Computed values

* Sr2PtCu in R3m: r2SCAN+rVV10 shortest Pt–Cu bond length 2.51 Å, shortest Sr–Cu bond length 3.16 Å, shortest Sr–Pt bond length 3.16 Å
* SrMg$_{2}$MnN$_{4}$ in Pmn2$_{1}$, orthorhombic, (110) face, Sr termination above N: r²SCAN average surface stress (f$_{xx}$ + f$_{yy}$)/2 (positive in tension) 1.2 N/m
* cementite-type Co$_{3}$C, (031) face, C termination above 2 Co: r²SCAN surface energy σ 1.98 J/m^2
* NbFeSb half-Heusler, tin-for-antimony substitution (SnSb): r2SCAN with HSE06 band edges (-/0) charge transition level above the VBM 0.01 eV, (-/0) charge transition level below the CBM 1.25 eV